{"compound": "Mg2FeRuB2", "space_group": "F222", "method": "r²SCAN", "formation energy from the elements [eV/atom]": -0.07}
{"compound": "Sr(HF)2(HF2)F", "space_group": "P1", "method": "r²SCAN", "formation energy from the elements [eV/atom]": -2.53}
{"compound": "LiCaAl", "space_group": "Pnma", "method": "GGA-PBEsol", "formation energy from the elements [eV/atom]": -0.16}
{"compound": "Li2TcN3", "space_group": "Cmc2_1", "method": "r²SCAN", "formation energy from the elements [eV/atom]": -0.41}
{"compound": "LiBa2AgH6", "space_group": "P4/mmm", "method": "HSE", "formation energy from the elements [eV/atom]": -0.44}
{"compound": "CaBN", "space_group": "Cmcm", "method": "r²SCAN", "formation energy from the elements [eV/atom]": -1.03}
{"compound": "Ac2HgCdGa6", "space_group": "P-4m2", "method": "GGA-PBEsol", "formation energy from the elements [eV/atom]": -0.49}
{"compound": "Rb3CuTiS4", "space_group": "C2", "method": "DFT-LDA", "formation energy from the elements [eV/atom]": -1.23}
{"compound": "Ti2Hg2C", "space_group": "P-3m1", "method": "r²SCAN", "formation energy from the elements [eV/atom]": -0.56}
{"compound": "Sc2CuC", "space_group": "P6_3/mmc", "method": "GGA-PBE", "formation energy from the elements [eV/atom]": -0.30}
{"compound": "YZr2Re", "space_group": "Fm-3m", "method": "r²SCAN", "formation energy from the elements [eV/atom]": 0.12}
{"compound": "ThPtBe", "space_group": "P-6m2", "method": "r²SCAN", "formation energy from the elements [eV/atom]": -0.81}